Calculated properties

half-Heusler PtScSb (space group F-43m) was studied in WC, where its volume equals 21.0 Å³ per atom. TaHfC (space group P3m1) was studied in r2SCAN (remark: doubtful: the cell is unstable against strain in DFT), where its elastic constant C11 equals 414.2 GPa, its elastic constant C12 equals 100.7 GPa, its elastic constant C13 equals 91.26 GPa, its elastic constant C33 equals 420.9 GPa and its elastic constant C44 equals -24.91 GPa.